Computed values

Task: estimate the r2SCAN+SOC result for HfZrIr4Zn2 [P4/mmm] (remark: doubtful).
Answer: D(E) averaged from about 0.4 eV below to about 0.4 eV above E_F 0.174 states/eV per atom

Task: estimate the DFT (PBEsol) result for palladium substituting for copper in Cu2Al3 [P-3m1, No. 164] (1 out of 12).
Answer: D(E) averaged from about 0.4 eV below to about 0.4 eV above E_F 0.265 states/eV per atom

Q: What does r2SCAN meta-GGA give for ruthenium substituting for rhodium in CaRhGe2 [C2/m, No. 12] (1 out of 8)?
A: The D(E) averaged from about 0.4 eV below to about 0.4 eV above E_F is 0.490 states/eV per atom.

Task: estimate the r2SCAN meta-GGA result for Cd substituting for Ga (4-fold site) in Sr2ZnGa3Al4 [P-4m2] (1 in 12).
Answer: D(E) averaged from about 0.4 eV below to about 0.4 eV above E_F 0.241 states/eV per atom

Task: estimate the HSEsol result for Hf5Nb3In4 [Cm, No. 8] (remark: doubtful: the average over energy may be far from the value at the Fermi level itself, and can even change the other way).
Answer: D(E) averaged from about 0.4 eV below to about 0.4 eV above E_F 0.548 states/eV per atom

Q: What does HSE06 hybrid DFT give for tantalum substituting for hafnium (9-fold site) in Hf3CuGa3 [C2/m, No. 12] (16.7% Ta-doped)?
A: The D(E) averaged from about 0.4 eV below to about 0.4 eV above E_F is 0.399 states/eV per atom.

Task: estimate the r2SCAN meta-GGA result for the neutral sulfur self-interstitial in Y6As5S [C2/m, No. 12] (periodic cell with 36 atoms).
Answer: D(E) averaged from about 0.4 eV below to about 0.4 eV above E_F 0.127 states/eV per atom

Task: estimate the HSE06 hybrid DFT result for a neutral Si interstitial in Zr2IrPt3Si4 [P-4m2] (40-atom cell).
Answer: D(E) averaged from about 0.4 eV below to about 0.4 eV above E_F 0.193 states/eV per atom

Q: What does DFT-LDA give for a neutral zirconium vacancy in ZrMoS2Te2 [P3m1, No. 156] (periodic cell with 24 atoms)?
A: The D(E) averaged from about 0.4 eV below to about 0.4 eV above E_F is 0.291 states/eV per atom.

Q: What does HSEsol give for a neutral Au interstitial in CaPd4Au8 [C2/m] (26-atom cell)?
A: The D(E) averaged from about 0.4 eV below to about 0.4 eV above E_F is 0.266 states/eV per atom.

Q: What does HSE12s give for a neutral indium vacancy (site 2 of 2) in In2AlSb3 [Pmmn, No. 59] (periodic cell with 24 atoms)?
A: The D(E) averaged from about 0.4 eV below to about 0.4 eV above E_F is 0.332 states/eV per atom.

Q: What does MGGAC give for copper substituting for nickel in PtPdNi2Si2 [P4mm, No. 99] (1 out of 8)?
A: The D(E) averaged from about 0.4 eV below to about 0.4 eV above E_F is 0.258 states/eV per atom.